DFT results

We ran r²SCAN+rVV10 on the reaction Ru(EtCp)2 → C14H17Ru* + H* (by C-H scission; Ru(EtCp)2 = bis(ethylcyclopentadienyl)ruthenium) at a full inhibitor layer of acetylacetone (enol) (bound by Hacac → C5H7O2* + ½ H2; 2.7 per nm²), less one molecule per cell, on bare (110) face of tungsten (surface cell area 1.48 nm²) (remark: a spectator ligand has slipped on or left its metal) and found that its Bader charge of the reacting W atom at the transition state is 0.36 e, its Bader charge of the reacting C atom at the transition state is -0.51 e and its Bader charge of the reacting H atom at the transition state is -0.15 e.
We ran r²SCAN+rVV10 on the reaction butanal → C4H7O* + H* (as an enolate) on OH-terminated a-WO₃ (4.1 OH/nm²) as a model for tungsten native oxide (surface cell area 1.46 nm²) (remark: one patch of a glass that a learned potential made) and found that its Bader charge of the reacting W atom at the transition state is 3.06 e, its Bader charge of the reacting C atom at the transition state is -0.16 e and its Bader charge of the reacting H atom at the transition state is 0.42 e.